Computed values

* Cu3Tl2Ga8Pb2 (I4/mmm), no spin: DFT-r2SCAN calculated band gap 0.00 eV